First-principles data

With PBEsol ΔSCF on r2SCAN+rVV10 geometries, we obtain for a Cl atom (in ClMoO2; bonded to Mo) of reacted MoO2Cl2 (split into ClMoO2 (on Hf and O) and Cl (on Hf)) on F/a-HfO$_{2}$ at 6.7 F atoms nm⁻² (surface coverage 0.84 nm⁻²) (remark: not checked against measurements; one small patch, and a learned potential made the glass; the surface is metastable, as it has a lower form; other products may be lower) a core-level Cl 2p3/2 binding-energy shift (relative to Cl bonded to Mo in gaseous MoO2Cl2) of -1.23 eV.
Calculations on a C atom (in C2F3O2; bonded to 3 F and C) of reacted CF3COOH (split into C2F3O2 (on Si) and H (on Si)) on bare Si(100) slab with p(2×2) dimer buckling (surface coverage 0.85 nm⁻²) with r2SCAN ΔSCF on r2SCAN+rVV10 geometries (remark: other products may be lower; less sure, as electrons probably drifted into a level that the hole pulls down) yield a core-level C 1s binding energy (from the vacuum level of the adsorbate-free surface, calibrated to one measured line) of 296.56 eV.
Calculations on the reaction Al(CH3CH(CH2)CH3)Cl* → Al(CH3CH(CH2)CH3)* + Cl* on Al/Rh-terminated RhAl(110) with rev-vdW-DF2 yield a Al-Cl distance in the transition state (breaking bond) of 2.69 Å, a magnitude of the transition state's imaginary frequency (rigid slab) of 61 cm-1, a net Bader charge on the adsorbate in the transition state of 0.36 e and a zero-point correction to the forward barrier of 0.00 eV.
Calculations on CH4 adsorbed on Ni/Si-terminated NiSi(010) (axes b < a < c) with rev-vdW-DF2 yield a C-H bond length within the adsorbate of 1.10 Å.
With ωB97X-D3(BJ), we obtain for gaseous SiF2(NHMe)⁻ (singlet, anion of: difluoro(methylamido)silicon) a Hirshfeld charge on the Si atom of -0.08 e, a least positive Hirshfeld charge on one F atom of -0.31 e, a most positive Hirshfeld charge on one F atom of -0.30 e and a Hirshfeld charge on the methylamido ligand of -0.31 e.
With ωB97M-V/SMD//B3LYP-D4 with 12 explicit outer waters, we obtain for [Pd(NH$_{3}$)$_{3}$(H$_{2}$O)]²⁺(aq) + NH$_{3}$(aq) ⇌ [Pd(NH$_{3}$)$_{4}$]²⁺(aq) + H$_{2}$O (remark: this method missed its lab check; the method's mean absolute error on like measurements is 1.8 log units; a structure keeps a stray imaginary mode) a log10 of the binding constant at 25 °C of 6.9 and a standard Gibbs energy of reaction at 25 °C of -39.6 kJ/mol.
Calculations on the bond scission of adsorbed CH$_{3}$CH$_{2}$CH$_{2}$C that gives CH$_{2}$CH$_{2}$CH$_{2}$C* and H* on iridium (211) with RPBE//rev-vdW-DF2 (remark: not checked against measurements) yield a reaction energy (each species adsorbed separately) of -0.37 eV.
Calculations on a Zn atom (neighbours O at 1.91, 1.97, 1.97 and 2.02 Å; nearest metal Zn at 2.74 Å; 4.38 Å from the defect) at an O vacancy (charge +1; the missing O was bonded to 2 Ga and 1 Zn; nearest metals Ga at 1.7 Å, Ga at 1.7 Å, Zn at 2.2 Å, Zn at 2.7 Å and Zn at 3.6 Å) in a-GaZnO (Ga:Zn = 1:2) with HSE06 on r2SCAN geometries (remark: a learned potential made the glass; this form is never the stable one in HSE06) yield a net s spin on the atom (in its PAW sphere) of 0.001 electrons, a net p spin on the atom (in its PAW sphere) of 0.002 electrons and a net d spin on the atom (in its PAW sphere) of 0.002 electrons.
Calculations on a free-standing (011) film of 8 cation layers cut from monoclinic (P21/c) ZrO2 (in-plane lattice relaxed, with areas as cut, bare) with PBEsol on r2SCAN+rVV10 geometries (remark: not checked against measurements) yield a surface energy (mean of both faces) of 1.5 J/m2, an energy relative to the bulk monoclinic (P21/c) phase of 434.8 meV per cation and a magnitude of the difference between its faces' vacuum levels of 0.00 eV.
With r2SCAN+rVV10, we obtain for wurtzite-structure AlN containing 8.33 at.% beryllium and 8.33 at.% germanium relative to total cations (zero stress, one Al$_{40}$Be$_{4}$Ge$_{4}$N$_{48}$ special quasirandom structure (SQS)) (remark: this method missed its lab check) an optical permittivity perpendicular to c of 4.34 and an optical permittivity along c of 4.56.
Calculations on the reaction GeH4(g) → GeH3* + H* (dissociative adsorption) at the two atoms of one dimer (bare Ge and bare Ge) on biaxially strained (−1.5%) clean Ge(001)-(2×1) (slab model with a 2.48 nm² lateral cell) with transition-state theory on rev-vdW-DF2//r2SCAN+rVV10 (remark: r2SCAN+rVV10 missed its lab check on barriers) yield a log10 of the rate of crossing the barrier in s⁻¹ (from the gas at 1 Torr, per free site, 300 °C) of -0.9, a log10 of the rate of crossing the barrier in s⁻¹ (from the gas at 1 Torr, per free site, 400 °C) of -0.3, a log10 of the rate of crossing the barrier in s⁻¹ (from the gas at 1 Torr, per free site, 500 °C) of 0.2, a log10 of the rate constant of crossing the barrier in s⁻¹ (from the adsorbed state, 300 °C) of 6.4, a log10 of the rate constant of crossing the barrier in s⁻¹ (from the adsorbed state, 400 °C) of 7.3 and a log10 of the rate constant of crossing the barrier in s⁻¹ (from the adsorbed state, 500 °C) of 7.9.
With HSE06 hybrid DFT, we obtain for the Ti$_{\mathrm{i}}$ defect in rhombohedral YOF (space group R$\bar{3}$m, rhombohedral) (Δμ$_{i}$ = 0 for all elements, relative to the elemental phases) (remark: a lower state may be missing; a hybrid suits this metal reservoir poorly; not checked against measurements) a formation energy with Fermi level at valence band top (charge 0) of 4.65 eV.
Calculations on adsorbed SiCl$_{2}$ on W(110) with detailed balance with unit sticking on r2SCAN+rVV10//rev-vdW-DF2 (remark: the same calculation in rev-vdW-DF2 missed its lab check on binding energies; some starts fell apart, so it may be short-lived) yield a log10 of the desorption rate constant in s⁻¹ (200 °C) of -20.3, a log10 of the desorption rate constant in s⁻¹ (300 °C) of -13.9 and a log10 of the desorption rate constant in s⁻¹ (400 °C) of -9.3.
With r2SCAN meta-GGA, we obtain for interstitial Li in amorphous MgAl$_{2}$O$_{4}$ (total charge +1, sample mean over the set of cells) (remark: a learned potential made the glass) a Bader charge of Li (at the transition state of migration) of 0.90 e, a net spin moment (at the transition state of migration) of 0 μB, a distance from Li to its nearest atom (at the transition state of migration) of 1.94 Å and a strain energy of the glass (at the transition state of migration) of 1.25 eV.
With transition-state theory on HSE06-D3(BJ)//r2SCAN+rVV10, we obtain for the reaction HfCl4 → HfCl3* + Cl* on fluorine-functionalized amorphous Al$_{2}$O$_{3}$ at a coverage of 7.2 F/nm² (1.11 nm² periodic slab, gas held at 10 Pa) (remark: r2SCAN+rVV10 missed its lab check on sticking probabilities; an unconfirmed saddle; includes a rearrangement of the surface; one patch of a glass that a learned potential made; the slab has a lower form; with estimated vibrations) a Arrhenius activation energy of the reaction from the adsorbed state (250 °C) of 0.29 eV, a log10 of the rate constant of the reaction from the adsorbed state in s⁻¹ (250 °C) of 10.2 and a log10 of the forward rate per site in s⁻¹, ignoring the reverse reaction (250 °C) of 4.1.
Calculations on the Ru(CH$_{3}$)Cl(CO)$_{3}$* fragmentation step giving RuCl(CO)$_{3}$* + CH$_{3}$* on an Ru(0001) slab with harmonic transition-state theory on RPBE//rev-vdW-DF2 (remark: no saddle, as the path falls straight to the products) yield a log10 of the forward rate constant in s⁻¹ (200 °C) of 10.3, a log10 of the forward rate constant in s⁻¹ (300 °C) of 10.6, a log10 of the forward rate constant in s⁻¹ (400 °C) of 10.9 and a log10 of the backward rate constant in s⁻¹ (300 °C, per site at unit coverages) of 5.4.
Calculations on the reaction MoO2(acac)2(g) + 1/2 N2O(g) → Mo(s) + 7/2 CH3CHO(g) + 3 CO(g) + 1/2 N2(g) (acac: acetylacetonate) with ωB97M-V with measured sublimation enthalpies (remark: this method missed its lab check) yield a reaction enthalpy at 298 K of 2.20 eV.
With r2SCAN meta-GGA, we obtain for the As$_{\mathrm{N}}$ defect in cubic BN (uncharged) a distance from As to B (the 4 nearest B) of 1.82 Å and a stretching force constant between As and B (the 4 nearest B) of 26.1 eV/Å².
Calculations on Ge(OMe)4 adsorbed on bare Cu(111) (adsorbed as the whole molecule, 1.14 per square nanometre) with r2SCAN+rVV10 (remark: this method missed its lab check; at best metastable, as a reacted form is lower in r2SCAN+rVV10) yield an adsorption energy (negative if bound) of -1.40 eV.
With harmonic transition-state theory on r2SCAN+rVV10//rev-vdW-DF2, we obtain for the CH$_{2}$CH* fragmentation step giving CH$_{2}$* + CH* on an Ni(111) slab (remark: the same calculation in rev-vdW-DF2 missed its lab check on barriers) a log10 of the forward rate constant in s⁻¹ (200 °C) of 4.3, a log10 of the forward rate constant in s⁻¹ (300 °C) of 5.8, a log10 of the forward rate constant in s⁻¹ (400 °C) of 6.9 and a log10 of the backward rate constant in s⁻¹ (300 °C, per site at unit coverages) of 6.5.
With HSE06 hybrid DFT, we obtain for the Fe$_{\mathrm{Si}}$ defect in beta-Si$_{3}$N$_{4}$ (space group P6$_{3}$/m, hexagonal) (charge -2, spin 2, about Cs symmetry, nucleus: Si with 4 N at 1.65 to 1.76 Å, 3.02 Å from the atom with the most spin, mean of 2 alike) a net spin on the atom (in its Voronoi cell) of 0.007 electrons, a net s spin on the atom (in its PAW sphere) of 0.001 electrons, a net p spin on the atom (in its PAW sphere) of 0.003 electrons and a net d spin on the atom (in its PAW sphere) of 0.003 electrons.
Calculations on the aqueous conversion of [In(C6H4O2)(H2O)4]⁺ (octahedral, singlet, ligand bound by 2 phenolic O) to [In(C6H5O2)(OH)(H2O)4]⁺ (octahedral, singlet, ligand bound by 1 phenolic O, protonated at phenolic O) (balanced by liquid water; ligand, in any protonation state: catecholate) with LC-ωPBE-D3(BJ)/SMD//B3LYP-D4 with no outer waters (remark: not checked against measurements) yield a standard Gibbs energy change at 25 °C of 24.4 kJ/mol.
Calculations on a 6-atom Ni cluster on α-cristobalite SiO2(101) with 4.9 F per nm² (lowest form found, unreacted with the surface) with rev-vdW-DF2 (remark: the same calculation in r2SCAN+rVV10 missed its lab check; an atom lies within the surface; includes the cost of raising sunken adatoms to the surface; rests on an intact structure that is metastable against reacting with the surface) yield a binding energy per atom against isolated adatoms (positive if bound) of 1.54 eV and an energy to detach one atom as an isolated adatom of 1.79 eV.
Calculations on an O atom (bonded to 3 In and 1 Ga; to 2 In and 1 Ga without the defect; 3.58 Å from the defect) at interstitial H (charge -1; as H on metal; nearest metals Ga at 1.8 Å, In at 2.0 Å, Zn at 2.4 Å, In at 2.5 Å and Ga at 2.8 Å) in non-crystalline In–Ga–Zn oxide with [In]:[Ga]:[Zn] = 3:2:1 with r2SCAN meta-GGA (remark: such values missed their lab check; a learned potential made the glass; usually not the lowest form at this charge; includes a lasting rearrangement of the glass) yield a quadrupole coupling C_Q of ¹⁷O of 3.59 MHz and a field-gradient asymmetry η of 0.28.
With HSE06 hybrid DFT, we obtain for a vacancy of Si in free-standing monolayer MoSi2N4 (remark: the spin is unsure; such sites, shapes and spins missed their lab check) a net spin moment (charge 0) of 2 μB and a net spin moment (charge -2) of 0.0 μB.
Calculations on the elementary step C$_{2}$H$_{4}$* + * → CH$_{2}$CH* + H* on RuAl(100) with Al termination with harmonic transition-state theory on rev-vdW-DF2 (remark: this method missed its lab check on barriers) yield a log10 of the forward rate constant in s⁻¹ (200 °C) of 1.8, a log10 of the forward rate constant in s⁻¹ (300 °C) of 3.7, a log10 of the forward rate constant in s⁻¹ (400 °C) of 5.1, a log10 of the backward rate constant in s⁻¹ (300 °C, per site at unit coverages) of 6.7 and a log10 of the reaction probability per collision from the gas (300 °C) of -4.8.
Calculations on wurtzite AlN doped with 16.7% B on the cation sites (single-domain (0001) epitaxial film, -1% biaxial strain, alloy modeled by one Al$_{40}$B$_{8}$N$_{48}$ SQS) with DFT-LDA (remark: not checked against measurements; functionals disagree widely) yield a piezoelectric constant e33 of 1.16 C/m².
Calculations on ion-pair dissociation of gaseous NbBr into Nb⁺ and Br⁻ by electron impact with ωB97M-V//ωB97X-D3(BJ) (remark: not checked against measurements; an atom's spin-orbit lowering may be too small) yield a thermochemical threshold energy at 0 K of 7.19 eV.
Calculations on the gas-phase reaction Cu(guan) → Cu + guan (guan: N,N'-diisopropyl-2-dimethylamidoguanidinato) with a collision-limit estimate on ωB97M-V//PBE0-D3(BJ) (remark: not checked against measurements) yield a log10 of an upper bound on the high-pressure rate constant in s⁻¹ (200 °C) of -12.1, a log10 of an upper bound on the high-pressure rate constant in s⁻¹ (300 °C) of -7.1 and a log10 of an upper bound on the high-pressure rate constant in s⁻¹ (400 °C) of -3.5.
With HSE06 on r2SCAN geometries, we obtain for an In atom (bonded to 5 O; 3.89 Å from the defect) at an O vacancy holding two H (charge 0; as two H on metals; the missing O was bonded to 3 In and 1 Zn; nearest metals In at 2.0 Å, In at 2.5 Å, Zn at 2.5 Å, In at 2.7 Å and In at 2.8 Å) in non-crystalline In–Ga–Zn oxide with [In]:[Ga]:[Zn] = 5:1:3 (remark: such values missed their lab check, which had only other elements; a learned potential made the glass; includes a lasting rearrangement of the glass) a quadrupole coupling C_Q of ¹¹⁵In of 250 MHz.
Calculations on the gas-phase ion-pair formation e⁻ + Ru(C2Me2)(CO)4 → Ru(CO)4⁻ + MeC≡CMe⁺ + e⁻ (C2Me2: 2-butyne) with PBE0-D3(BJ)//ωB97X-D3(BJ) (remark: not checked against measurements) yield a thermochemical threshold energy at 0 K of 8.30 eV.
Calculations on the aqueous conversion of [NiCl3(H2O)3] (octahedral, doublet) to [NiCl3(H2O)2] (square pyramidal, quartet) (stoichiometry completed with H₂O(l)) with ωB97M-V/SMD//B3LYP-D4 with no outer waters (remark: not checked against measurements; spin-contaminated) yield a standard Gibbs energy change at 25 °C of 10.8 kJ/mol.